Simulation summary

| Crystal | Case | Theory | Remark | Result |
|---|---|---|---|---|
| elementary step CH3OH* + * → CH2OH* + H* on NiAl(100) with Al termination | - | rev-vdW-DF2 | this method missed its lab check | activation energy from the adsorbed reactant 1.20 eV; Ea,app (from the gas-phase reactant) 0.17 eV |
| the reaction CH3CH(CH3)CH3* → CH3C(CH3)CH3* + H* on Al/Ru-terminated RuAl(110) | - | rev-vdW-DF2 | this method missed its lab check | activation energy from the adsorbed reactant 0.87 eV; Ea,app (from the gas-phase reactant) 0.29 eV |
| CH3CH(CH3)OH(ads) → CH3CH(CH3)O(ads) + H(ads) on MeCp-covered Rh(111) (1.9 MeCp/nm²) | 1.57 nm² surface supercell | rev-vdW-DF2 | this method missed its lab check on clean surfaces' barriers | activation energy from the adsorbed reactant 0.61 eV |
| the reaction SiH2Cl2* → SiH2Cl* + Cl* on Si-terminated TaSi2(10-12) precovered with 6.5 I per nm² | 1.53 nm² cell | RPBE//rev-vdW-DF2 | the surface itself rearranges; an adsorbed state may be short-lived; it may split as it lands; the layer rearranges into a higher form than its reference, and a lower one may exist; the search may have missed a lower arrangement of the layer; the reactant is unbound in this method, so this means little | activation energy from the adsorbed reactant 3.07 eV |